DFT results

1. calcium magnesium titanium oxide (CaMgTi4O8) [Amm2]: revPBE density of states within about 0.4 eV of the Fermi level 0.436 states/eV per atom, spin polarisation near the Fermi level 12.89 %, largest spin moment on one atom 0.208 μB, energy of mixing from CaTi2O4 and MgTi2O4 in the Cmcm structure 9.068 meV/atom
2. MnSn2 [I4/mcm], Mo substituting for Mn, 12.5% Mo: AM05 density of states within about 0.4 eV of the Fermi level 0.672 states/eV per atom, spin polarisation near the Fermi level -17.49 %, net spin moment of the cell 15.6 μB, largest spin moment on one atom 2.576 μB
3. MgCuAl2 intermetallic [Cmcm], neutral magnesium vacancy, 32-atom cell: r²SCAN+D3(BJ) density of states within about 0.4 eV of the Fermi level 0.273 states/eV per atom
4. Mo1 S2 Te2 W1 [Pm]: rVV10 (remark: doubtful: the average over energy may be far from the value at the Fermi level itself, and can even change the other way) density of states within about 0.4 eV of the Fermi level 0.312 states/eV per atom
5. Pt2ZnAg [P4/mmm], Cd substituting for Ag, 1 in 8: WC density of states within about 0.4 eV of the Fermi level 0.418 states/eV per atom
6. tantalum niobium nitride (TaNbN) [P4/nmm], sulfur-on-nitrogen substitution, 1 in 8: DFT-PBEsol density of states within about 0.4 eV of the Fermi level 0.549 states/eV per atom
7. TiNbSi4 [Amm2], neutral Ti vacancy, 30-atom cell: vdW-DF-cx density of states within about 0.4 eV of the Fermi level 0.331 states/eV per atom
8. tantalum nitride (Ta4N5) [I4/m], neutral native nitrogen interstitial, 36-atom cell: PBE+rVV10L density of states within about 0.4 eV of the Fermi level 0.171 states/eV per atom
9. MoVSSe3 [P3m1], P substituting for Se (site 1 of 3), under -1% of biaxial strain in the (0001) plane, 16.7% P: rev-vdW-DF2 density of states within about 0.4 eV of the Fermi level 0.246 states/eV per atom, spin polarisation near the Fermi level -14.38 %, net spin moment of the cell 0.589 μB, largest spin moment on one atom 0.538 μB
10. Ru2Al3 intermetallic [I4/mmm], zinc-on-aluminum substitution (next to 9 Al and 5 Ru), 1 in 15: DFT (LDA) density of states within about 0.4 eV of the Fermi level 0.364 states/eV per atom
11. CoPtNiAl3 [C2/m], Pd substituting for Pt, 1 in 4: DFT-PBE density of states within about 0.4 eV of the Fermi level 0.520 states/eV per atom, spin polarisation near the Fermi level -10.52 %, largest spin moment on one atom 0.583 μB
12. NaSn2 [C2/m]: r²SCAN+SOC density of states within about 0.4 eV of the Fermi level 0.126 states/eV per atom
13. AlB2-type TiB2 [P6/mmm], neutral O interstitial, 24-atom cell: DFT-PBE density of states within about 0.4 eV of the Fermi level 0.187 states/eV per atom
14. TaMoN2 [P3m1], neutral H interstitial, 32-atom cell: PW91 density of states within about 0.4 eV of the Fermi level 0.312 states/eV per atom
15. SrCaCu2Sb2 [P-3m1], Pt substituting for Cu, 1 in 8: DFT-PBE density of states within about 0.4 eV of the Fermi level 0.126 states/eV per atom
16. rutile-type ruthenium(IV) oxide, iridium-on-ruthenium substitution, 1 in 8: DFT-PBE density of states within about 0.4 eV of the Fermi level 0.598 states/eV per atom
17. corundum-type Ti2O3 [R-3c]: RPBE (remark: doubtful) density of states within about 0.4 eV of the Fermi level 0.502 states/eV per atom
18. strontium copper phosphide (SrCuP) [P63/mmc]: PW91 density of states within about 0.4 eV of the Fermi level 0.134 states/eV per atom
19. CaCdPb intermetallic [P-62m]: DFT (LDA) density of states within about 0.4 eV of the Fermi level 0.236 states/eV per atom
20. C2 Si1 W1 [R3m], gallium-on-silicon substitution, 14.3% Ga: revTPSS density of states within about 0.4 eV of the Fermi level 0.365 states/eV per atom
21. zirconium titanium platinum silicide (Zr2TiPtSi4) [Pm], zinc-on-silicon substitution (next to 2 Si, 2 Ti and 3 Zr), 6.25% Zn: DFT-PBE density of states within about 0.4 eV of the Fermi level 0.515 states/eV per atom
22. Cd6 S5 Se1 [P-3m1], phosphorus-on-sulfur substitution (site 2 of 3), 1 in 15: DFT-PBEsol (remark: doubtful) density of states within about 0.4 eV of the Fermi level 0.195 states/eV per atom
23. W3MoSi8 [P2/m], Ge substituting for Si (site 4 of 4), 1 in 16: DFT-PBEsol density of states within about 0.4 eV of the Fermi level 0.136 states/eV per atom
24. rock-salt ZrN [Fm-3m], B substituting for N, 12.5% B: PW91 (remark: doubtful) density of states within about 0.4 eV of the Fermi level 0.305 states/eV per atom